{"compound": "β-silicon nitride", "space_group": "#176", "system": "C at the N position paired with C at the N position, in its lowest form at each charge", "method": "DD-r²SCAN", "remark": "the pair may not be bound; not checked against measurements", "charge-state -2 relaxation volume, Fermi level pinned to the valence band edge [Å3]": 7.6, "defect relaxation volume in charge state -2 at EF = E_CBM [Å3]": 3.1, "sensitivity of the defect formation energy to biaxial tensile strain in the (001) plane, charge state -2, electron chemical potential at the VBM [meV/%]": -133, "strain derivative of the defect formation energy for uniaxial stress along [100] (tensile strain positive), charge state -2, EF at the VBM, minimum over defect orientations [meV/%]": -107, "formation energy change per unit tensile strain under [100] uniaxial stress, highest value over orientations, q = -2, EF at the valence band maximum [meV/%]": 85}
{"compound": "HZO (HfZrO4)", "space_group": "#7", "system": "C at the O position paired with Y at the Zr position, an ordered alloy, in its lowest form at each charge", "method": "HSE06", "remark": "not checked against measurements", "charge-state -1 relaxation volume, Fermi level pinned to the valence band edge [Å3]": 10.1, "defect relaxation volume in charge state -1 at EF = E_CBM [Å3]": 8.4, "sensitivity of the defect formation energy to biaxial tensile strain in the (001) plane, charge state -1, electron chemical potential at the VBM [meV/%]": -82, "strain derivative of the defect formation energy under uniaxial tension along [100], charge state -1, Fermi level at the VBM [meV/%]": -56}
{"compound": "sinoite (disilicon dinitride oxide)", "system": "B at the Si position paired with a N-on-O antisite, in its lowest form at each charge", "method": "r2SCAN", "remark": "not checked against measurements", "V_rel (q = 0) [Å3]": -6.1}
{"compound": "bixbyite scandia", "system": "Al at the Sc position paired with a Sc monovacancy, in its lowest form at each charge", "method": "HSE06", "remark": "not checked against measurements", "V_rel (q = 0) [Å3]": -4.2}
{"compound": "cubic gallium arsenide", "system": "Os at the Ga position, in its lowest form at each charge", "method": "r2SCAN", "charge-state +1 relaxation volume, Fermi level pinned to the valence band edge [Å3]": -1.2, "defect relaxation volume in charge state +1 at EF = E_CBM [Å3]": 16.6, "sensitivity of the defect formation energy to biaxial tensile strain in the (001) plane, charge state +1, electron chemical potential at the VBM [meV/%]": 6, "strain derivative of the defect formation energy under uniaxial tension along [110], charge state +1, Fermi level at the VBM [meV/%]": 3}
{"compound": "alpha-quartz silica", "system": "F at the O position paired with Mg at the Si position, in its lowest form at each charge", "method": "HSEsol", "remark": "not checked against measurements", "charge-state -1 relaxation volume, Fermi level pinned to the valence band edge [Å3]": 18.8, "defect relaxation volume in charge state -1 at EF = E_CBM [Å3]": 2.1, "sensitivity of the defect formation energy to biaxial tensile strain in the (001) plane, charge state -1, electron chemical potential at the VBM [meV/%]": -84, "strain derivative of the defect formation energy for uniaxial stress along [100] (tensile strain positive), charge state -1, EF at the VBM, minimum over defect orientations [meV/%]": -58, "formation energy change per unit tensile strain under [100] uniaxial stress, highest value over orientations, q = -1, EF at the valence band maximum [meV/%]": -1}
{"compound": "A-lanthana", "system": "Ge at the La position paired with N at the O position, in its lowest form at each charge", "method": "DD-r²SCAN", "remark": "not checked against measurements", "charge-state +2 relaxation volume, Fermi level pinned to the valence band edge [Å3]": -0.5, "defect relaxation volume in charge state +2 at EF = E_CBM [Å3]": 0.4, "sensitivity of the defect formation energy to biaxial tensile strain in the (001) plane, charge state +2, electron chemical potential at the VBM [meV/%]": 167, "strain derivative of the defect formation energy for uniaxial stress along [100] (tensile strain positive), charge state +2, EF at the VBM, minimum over defect orientations [meV/%]": -54, "formation energy change per unit tensile strain under [100] uniaxial stress, highest value over orientations, q = +2, EF at the valence band maximum [meV/%]": 89}
{"compound": "4H-silicon carbide", "system": "Be at the Si position paired with Mg at the Si position, in its lowest form at each charge", "method": "DD-r²SCAN", "remark": "not checked against measurements", "V_rel (q = 0) [Å3]": 6.4, "biaxial strain coefficient of the formation energy, (001) plane, tensile strain positive, charge state q = 0 [meV/%]": -141, "strain derivative of the defect formation energy for uniaxial stress along [100] (tensile strain positive), charge state 0, minimum over defect orientations [meV/%]": -98, "strain derivative of the defect formation energy for uniaxial stress along [100] (tensile strain positive), charge state 0, maximum over defect orientations [meV/%]": -6}
{"compound": "zinc-blende ZnS", "space_group": "F-43m", "system": "interstitial Br, in the lowest form on its migration path", "method": "PBEsol", "remark": "not checked against measurements", "charge-state +1 relaxation volume, Fermi level pinned to the valence band edge [Å3]": 33.3, "defect relaxation volume in charge state +1 at EF = E_CBM [Å3]": 42.0}
{"compound": "alpha-germanium", "system": "substitutional B dopant paired with the Li interstitial, in its lowest form at each charge", "method": "HSE06", "V_rel (q = 0) [Å3]": -15.3, "biaxial strain coefficient of the formation energy, (001) plane, tensile strain positive, charge state q = 0 [meV/%]": 90, "strain derivative of the defect formation energy for uniaxial stress along [110] (tensile strain positive), charge state 0, minimum over defect orientations [meV/%]": 39, "strain derivative of the defect formation energy for uniaxial stress along [110] (tensile strain positive), charge state 0, maximum over defect orientations [meV/%]": 49}
{"compound": "C-type yttria", "system": "Ge at the Y position paired with Zr at the Y position, in its lowest form at each charge", "method": "HSE06", "remark": "not checked against measurements", "V_rel (q = 0) [Å3]": -3.0, "minimum dE_f/dε over defect orientations for biaxial tensile strain in the (001) plane, charge state 0 [meV/%]": -29, "largest (most positive or least negative) strain derivative of the formation energy among defect orientations, (001) biaxial tension, q = 0 [meV/%]": 72, "strain derivative of the defect formation energy for uniaxial stress along [110] (tensile strain positive), charge state 0, minimum over defect orientations [meV/%]": -20, "strain derivative of the defect formation energy for uniaxial stress along [110] (tensile strain positive), charge state 0, maximum over defect orientations [meV/%]": 62}
{"compound": "ferroelectric orthorhombic hafnia", "system": "La at the Hf position paired with Si at the Hf position, in its lowest form at each charge", "method": "HSE06", "remark": "not checked against measurements", "charge-state -1 relaxation volume, Fermi level pinned to the valence band edge [Å3]": 16.0, "defect relaxation volume in charge state -1 at EF = E_CBM [Å3]": 14.6, "sensitivity of the defect formation energy to biaxial tensile strain in the (001) plane, charge state -1, electron chemical potential at the VBM [meV/%]": -340, "strain derivative of the defect formation energy under uniaxial tension along [100], charge state -1, Fermi level at the VBM [meV/%]": -129}
{"compound": "c-silicon", "system": "substitutional Sb dopant paired with a substitutional Se dopant, in its lowest form at each charge", "method": "r2SCAN", "charge-state +1 relaxation volume, Fermi level pinned to the valence band edge [Å3]": 16.4, "defect relaxation volume in charge state +1 at EF = E_CBM [Å3]": 13.6, "sensitivity of the defect formation energy to biaxial tensile strain in the (001) plane, charge state +1, electron chemical potential at the VBM [meV/%]": -126, "strain derivative of the defect formation energy for uniaxial stress along [110] (tensile strain positive), charge state +1, EF at the VBM, minimum over defect orientations [meV/%]": -96, "formation energy change per unit tensile strain under [110] uniaxial stress, highest value over orientations, q = +1, EF at the valence band maximum [meV/%]": -22}
{"compound": "zincblende indium phosphide", "system": "Ga interstitial, in the lowest form on its migration path", "method": "r2SCAN", "remark": "this method missed its lab check", "charge-state +1 relaxation volume, Fermi level pinned to the valence band edge [Å3]": 21.6, "defect relaxation volume in charge state +1 at EF = E_CBM [Å3]": 35.3}
{"compound": "BN", "space_group": "F-43m", "system": "Si on B's site next to Si on B's site, in its lowest form at each charge", "method": "HSE06", "remark": "not checked against measurements", "charge-state +1 relaxation volume, Fermi level pinned to the valence band edge [Å3]": 13.8, "defect relaxation volume in charge state +1 at EF = E_CBM [Å3]": 14.3, "min. slope of formation energy vs. (001) biaxial tensile strain across orientational variants of the defect, q = +1, EF = VBM [meV/%]": -561, "maximum dE_f/dε over defect orientations for biaxial tensile strain in the (001) plane, q = +1, EF at the VBM [meV/%]": -505, "strain derivative of the defect formation energy for uniaxial stress along [110] (tensile strain positive), charge state +1, EF at the VBM, minimum over defect orientations [meV/%]": -308, "formation energy change per unit tensile strain under [110] uniaxial stress, highest value over orientations, q = +1, EF at the valence band maximum [meV/%]": -202}
{"compound": "alpha-aluminum oxide", "system": "C at the Al position paired with Ca at the Al position, in its lowest form at each charge", "method": "HSE06", "remark": "not checked against measurements", "V_rel (q = 0) [Å3]": 13.4, "biaxial strain coefficient of the formation energy, (001) plane, tensile strain positive, charge state q = 0 [meV/%]": -317, "strain derivative of the defect formation energy for uniaxial stress along [100] (tensile strain positive), charge state 0, minimum over defect orientations [meV/%]": -152, "strain derivative of the defect formation energy for uniaxial stress along [100] (tensile strain positive), charge state 0, maximum over defect orientations [meV/%]": -74}
{"compound": "orthorhombic titanium disilicide (TiSi2)", "space_group": "#63", "system": "one C atom captured by the Ti monovacancy, C next to 3 Si and 2 Ti", "method": "r2SCAN", "remark": "rough, from a coarse k-mesh", "trace of the relaxation volume tensor [Å3]": 4.5}
{"compound": "hexagonal pentatitanium trisilicide (Ti5Si3)", "space_group": "#193", "system": "Cl interstitial paired with a Ti monovacancy, vacancy on the 6g Ti site", "method": "r2SCAN", "relaxation volume in a 192-site supercell [Å3]": 7.8, "shortest defect–Ti distance [Å]": 2.39, "separation between the Cl defect and the vacancy center [Å]": 2.12}
{"compound": "wurtzite aluminum nitride", "system": "Ca at the Al position paired with a N monovacancy, in its lowest form at each charge", "method": "r2SCAN", "remark": "not checked against measurements", "charge-state +1 relaxation volume, Fermi level pinned to the valence band edge [Å3]": 11.3, "defect relaxation volume in charge state +1 at EF = E_CBM [Å3]": 18.0, "sensitivity of the defect formation energy to biaxial tensile strain in the (001) plane, charge state +1, electron chemical potential at the VBM [meV/%]": -196, "strain derivative of the defect formation energy for uniaxial stress along [100] (tensile strain positive), charge state +1, EF at the VBM, minimum over defect orientations [meV/%]": -81, "formation energy change per unit tensile strain under [100] uniaxial stress, highest value over orientations, q = +1, EF at the valence band maximum [meV/%]": -49}
{"compound": "fluorite calcium fluoride", "system": "Na at the Ca position paired with a Ca monovacancy, in the lowest form on its migration path", "method": "r2SCAN", "remark": "the pair may not be bound; an unsure charge correction; not checked against measurements", "charge-state -3 relaxation volume, Fermi level pinned to the valence band edge [Å3]": 24.0, "defect relaxation volume in charge state -3 at EF = E_CBM [Å3]": -8.3}
{"compound": "cubic nickel disilicide (NiSi2)", "space_group": "#225", "system": "added Ge atom, having taken the site of one Si, which it pushed off", "method": "r2SCAN", "remark": "the real crystal may never be dilute in its defects", "relaxation volume in a 192-site supercell [Å3]": 30.5, "shortest defect–Ni distance [Å]": 2.37, "Bader charge of the Ge defect atom [e]": 0.00}
{"compound": "baddeleyite (zirconium dioxide)", "system": "Sr at the Zr position paired with an O monovacancy, in its lowest form at each charge", "method": "r2SCAN", "remark": "not checked against measurements", "charge-state -1 relaxation volume, Fermi level pinned to the valence band edge [Å3]": 8.2, "defect relaxation volume in charge state -1 at EF = E_CBM [Å3]": 8.1}
{"compound": "cubic magnesium oxide (MgO)", "space_group": "#225", "system": "F at the O position paired with Sc at the Mg position, in its lowest form at each charge", "method": "r2SCAN", "remark": "not checked against measurements", "charge-state +1 relaxation volume, Fermi level pinned to the valence band edge [Å3]": 8.2, "defect relaxation volume in charge state +1 at EF = E_CBM [Å3]": 18.0}
{"compound": "Ni2Al3", "space_group": "P-3m1", "system": "Al migration by the vacancy mechanism, self-diffusion", "method": "r2SCAN", "ground-state relaxation volume [Å3]": -4.8, "V_rel (saddle point) [Å3]": -2.3}
{"compound": "cubic diamond (carbon)", "system": "substitutional B dopant paired with a substitutional Ge dopant, in its lowest form at each charge", "method": "r2SCAN", "charge-state +1 relaxation volume, Fermi level pinned to the valence band edge [Å3]": 12.2, "defect relaxation volume in charge state +1 at EF = E_CBM [Å3]": 13.0, "sensitivity of the defect formation energy to biaxial tensile strain in the (001) plane, charge state +1, electron chemical potential at the VBM [meV/%]": -611, "strain derivative of the defect formation energy for uniaxial stress along [110] (tensile strain positive), charge state +1, EF at the VBM, minimum over defect orientations [meV/%]": -363, "formation energy change per unit tensile strain under [110] uniaxial stress, highest value over orientations, q = +1, EF at the valence band maximum [meV/%]": -240}
{"compound": "zircon-type hafnium silicate", "system": "Pd interstitial, in the lowest form on its migration path", "method": "r2SCAN", "remark": "not checked against measurements", "V_rel (q = 0) [Å3]": 10.6}
{"compound": "wurtzite gallium nitride", "system": "Os at the Ga position, in its lowest form at each charge", "method": "r2SCAN", "remark": "not checked against measurements", "charge-state +1 relaxation volume, Fermi level pinned to the valence band edge [Å3]": 4.2, "defect relaxation volume in charge state +1 at EF = E_CBM [Å3]": 9.9, "sensitivity of the defect formation energy to biaxial tensile strain in the (001) plane, charge state +1, electron chemical potential at the VBM [meV/%]": -127, "strain derivative of the defect formation energy under uniaxial tension along [100], charge state +1, Fermi level at the VBM [meV/%]": -43}
{"compound": "CuAu-I ordered GaInAs2", "space_group": "#115", "system": "S at the As position paired with an In monovacancy, an ordered alloy, in its lowest form at each charge", "method": "HSE06", "remark": "the spin is unsure; not checked against measurements", "V_rel (q = 0) [Å3]": -21.7, "biaxial strain coefficient of the formation energy, (001) plane, tensile strain positive, charge state q = 0 [meV/%]": 160, "minimum strain derivative of the defect formation energy over orientations, uniaxial tension along [100] of the tetragonal cell, charge state 0 [meV/%]": 44, "maximum strain derivative of the defect formation energy over orientations, uniaxial tension along [100] of the tetragonal cell, charge state 0 [meV/%]": 112}
{"compound": "rutile tin dioxide", "space_group": "#136", "system": "Cr at the Sn position, in its lowest form at each charge", "method": "DD-r²SCAN", "remark": "the spin is unsure; not checked against measurements", "charge-state +1 relaxation volume, Fermi level pinned to the valence band edge [Å3]": -9.6, "defect relaxation volume in charge state +1 at EF = E_CBM [Å3]": -1.0}
{"compound": "tetragonal niobium trialuminide (Al3Nb)", "space_group": "#139", "system": "off-center H_Al, the 4d Al site, D022 structure", "method": "r2SCAN", "remark": "another form may be the real one; another form has nearly the same energy", "relaxation volume in a 256-site supercell [Å3]": -2.7, "shortest defect–Al distance [Å]": 2.09, "Bader charge of the H defect atom [e]": -0.63}
{"compound": "cubic titanium carbide (TiC)", "space_group": "#225", "system": "S interstitial, most stable site, S takes a site of C and pushes that atom out, S next to 6 Ti, host C displaced off the lattice sites", "method": "r2SCAN", "remark": "rough, from a coarse k-mesh", "trace of the relaxation volume tensor [Å3]": 16.0}
{"compound": "Al3Zr", "space_group": "Pm-3m", "system": "interstitial N next to a vacancy of Al", "method": "r2SCAN", "relaxation volume in a 216-site supercell [Å3]": 3.8, "shortest defect–Al distance [Å]": 1.91, "separation between the N defect and the vacancy center [Å]": 2.21, "Bader charge of the N defect atom [e]": -2.50}